magnesium telluride (MgTe) in R3m | r2SCAN+rVV10 shifted to the HSE06 gap | onset of direct absorption at 1 per μm: 3.38 eV | theoretical onset above band gap: 0.03 eV | onset of direct absorption at 10 per μm: 4.29 eV | direct absorption at 589 nm: 0.00 per μm | efficiency of an ideal solar cell 0.5 μm thick by direct absorption: 1.7 %
HfRuGa in P-62m | r²SCAN | energy of formation: -0.64 eV per atom
Sr3N2 in C2/m | r²SCAN | electron density of states mass: 0.27 m_e | effective density of conduction states at 300 K: 3.5e+18 per cm³ | distance to the next conduction band: 0.96 eV | hole mass: 1.9 m_e | hole density of states mass: 2.0 m_e | effective density of valence states at 300 K: 6.8e+19 per cm³
Zr2TiAgN in P4/mmm | r²SCAN | energy of formation: -0.85 eV per atom
C17H14O7 in P-1 | r2SCAN+rVV10 | hole mass (at 14° from a): 1.6 m_e | hole mass (at 18° from the normal to the ab plane): 5.1 m_e | hole mass (at 4° from the normal to the ac plane): 6.6 m_e
La5Ni2Au5 in C2/m | r²SCAN | mean Bader basin volume (La): 22.6 Å³ | mean Bader basin volume (Ni): 17.4 Å³ | mean Bader basin volume (Au): 29.7 Å³
Sc2Ir5Si3 in Cmc21 | r²SCAN | mean Bader charge (Sc): 1.65 e | mean Bader charge (Ir): -1.36 e | mean Bader charge (Si): 1.16 e
Ti3CuO in Cmcm | r²SCAN | quadrupole coupling size (O): 0.543 MHz | highest NQR line (O): 0.151 MHz
K2Sc2SnSe6 in C2/m | r2SCAN+rVV10 | electrons per atom (filled shells, K 3p): 6.0 | band centre from the valence band top (filled shells, K 3p): -13.51 eV | electrons per atom (filled shells, Sc 3d): 1.6 | electrons per atom (filled shells, Sn 5s): 1.2 | band centre from the valence band top (filled shells, Sn 5s): -7.48 eV | electrons per atom (filled shells, Sn 5p): 2.0
Y2Ru2Si2B in C2/m | r²SCAN | shear modulus: 71.7 GPa | Young's modulus: 181 GPa | Poisson ratio: 0.26 | density: 6.16 g/cm³ | hydrostatic bulk modulus: 128 GPa | universal anisotropy index: 0.57
FeRuIrGe in F-43m | r²SCAN | states at the Fermi level per eV per atom of its element (Fe 3d): 1.15 | states at the Fermi level per eV per atom of its element (Ru 4d): 0.37 | states at the Fermi level per eV per atom of its element (Ir 5d): 0.35 | states at the Fermi level per eV per atom of its element (Ge 4s): 0.034 | states at the Fermi level per eV per atom of its element (Ge 4p): 0.11
ordered Hf0.75Ti0.25P in P3m1 | r²SCAN | colour CIELAB (L*): 76 | colour CIELAB (a*): 0.00 | colour CIELAB (b*): 8 | colour CIELAB (C*): 8